Simulation summary

Compound & Space group & Method & Result \\
\hline
TaNb6MoC4 & P3m1 & DFT-HSE06 & average volume per atom 14 Å³/atom \\
Cu2HgSiS2Se2 & Fmm2, orthorhombic & DFT-PBEsol & theoretical min. direct gap 0.343 eV \\
MoRh2Al3 & P4/mmm & DFT-PBEsol & DOS within ~0.2 eV of EF 0.659 states/eV per atom; spin polarisation in the vicinity of the Fermi level 8.40 %; largest local spin magnetic moment μ_spin 0.276 μ_B \\
MoWS4 & P-6m2, hexagonal & rev-vdW-DF2 & heat of formation -1.0 eV atom⁻¹ \\